At the r2SCAN with spin–orbit coupling level, SrPdP2O7 (Imma) (remark: The undoped crystal's own electrons and holes change the coefficient by 10 μV/K or more up to 10¹⁹ per cm³ at 900 K, and the second set's often at heavier doping and lower temperature too. Those values hang on the gap, and on giving electrons and holes the same relaxation time. r2SCAN usually makes a gap too narrow. HSE06 gives these bands a gap of 2.55 eV) shows an electrical conductivity per relaxation time σ/τ of the undoped material at 600 K of 0.0034 ×10¹⁸ per Ω m s and an electrical conductivity per relaxation time σ/τ of the undoped material at 900 K of 0.094 ×10¹⁸ per Ω m s.